TMS-functionalized SiO2(101) (α-cristobalite, 2.4 OTMS and 2.4 OH per nm²), band of the antisymmetric C-H stretch of CH3 bonded to Si (6 modes per cell) at the reacting site before the step O-H* + HfCl4 → O-HfCl3* + HCl, 1.6 nm² surface cell by DFT (PBEsol) (remark: one of several forms of this termination) → mean length of the stretching bonds 1.103 Å